[r2SCAN] calcium tungsten nitride Ca3W2N6 (space group No. 139), -3.6% isotropic strain within the (001) plane: frequency of the lowest Γ-point optical mode (negative values denote imaginary frequencies) = 73.89 cm⁻¹
[r2SCAN] cobalt cadmium germanide Co2CdGe2 (space group No. 164): heat of formation = 0.16 eV/atom
[r2SCAN+D4] Ca2As3PN8 (space group No. 1): computed band gap = 2.99 eV
[PET-OMat-S (machine-learned potential)] Ga3Al3P4As2 (space group No. 156): second-order elastic constant C44 = 39.94 GPa, Hill-averaged Poisson ratio = 0.244, Vickers hardness H_V from an empirical formula = 6.775 GPa, isotropic aggregate V_P = 6.082 km/s, polycrystalline transverse sound velocity = 3.538 km/s, elastic Debye temperature θ_D = 418.5 K
[r2SCAN] ordered Sn0.5Ge0.2Si0.3 (space group No. 44), -2.4% isotropic strain within the (100) plane: distance from Si to its farthest first-shell neighbor = 2.596 Å, strain perpendicular to the (100) plane = 1.969 %
[SCAN] GaB4P4Sb (space group No. 44): density of states N(E) averaged over approximately E_F ± 0.2 eV = 0.019 states/eV per atom
[r2SCAN] molybdenum bismuth arsenide MoBiAs (space group No. 12): mean bond length between the Bi site and its 6 nearest neighbours = 3.116 Å
[r2SCAN] ZrRh2Cu (space group P4/mmm): bulk resistivity at room temperature = 19.5 μΩ cm
[r2SCAN] LiCd2GaO4 (space group I-42m), on the lattice of LiZn2GaO4 (remark: without LO-TO splitting): highest-frequency Γ mode without LO–TO splitting = 722 cm⁻¹
[AM05] intermetallic Ti4TaCu3 (space group No. 123): heat of formation = -0.02 eV/atom
[LDA] intermetallic Hf3Sc5In (space group No. 44) (remark: doubtful: it includes the strain energy of another functional's geometry): heat of formation = -0.02 eV/atom
[PBEsol] sodium strontium thallium chloride NaSr2TlCl6 (space group No. 146): conduction-band effective mass = 1.00 m_e
[MACE-MPA-0+D3(BJ) (machine-learned potential)] LiBiOSe (space group No. 129): incompressibility = 72 GPa
[HSE12] ordered ZnTe0.5Se0.5 (space group No. 8): polycrystalline transverse sound velocity = 1.494 km/s, elastic Debye temperature θ_D = 160.2 K
[BLYP] SrBiAsO6 (space group P312), -1.2% biaxial strain in the (0001) plane: atomic volume = 15.2 Å³/atom
[PET-OMAD-S (machine-learned potential)] intermetallic Y2CuIn (space group No. 225) (remark: without LO-TO splitting): highest-frequency Γ mode without LO–TO splitting = 152 cm⁻¹
[PBEsol] ZrMo3C4 (space group I4/mmm): heat of formation = -0.17 eV/atom
[PBEsol] CaAuZn2 (space group R3m): incompressibility = 52 GPa
[r2SCAN+D3(BJ)] Bi2Br4ICl (space group No. 8) (remark: doubtful): directionally averaged hole effective mass (harmonic mean) = 2.070 m_e
[r2SCAN] strontium gold phosphide SrAuP (space group No. 63): atomic volume = 23.1 Å³/atom
[r2SCAN+D3(BJ)+SOC] RuAl7 (space group Cmmm): atomic volume = 14.8 Å³/atom
[r2SCAN] VO (space group P4/nmm), +2.25% shear strain between [100] and [001]: density of states N(E) averaged over approximately E_F ± 0.2 eV = 0.622 states/eV per atom, mean Fermi speed = 3.730 10⁵ m/s, ΔE vs. the undeformed cell = -2.078 meV atom⁻¹, shear stress σ_s = -2.256 GPa
[PBEsol] yttrium gold telluride Y2Au2Te (space group No. 187): incompressibility = 76 GPa
[PBEsol] InAl3P3As (space group Pmm2), +0.75% biaxial strain in the (001) plane: ΔE vs. the undeformed cell = 0.851 meV atom⁻¹, mean in-plane stress (negative in compression) = 0.813 GPa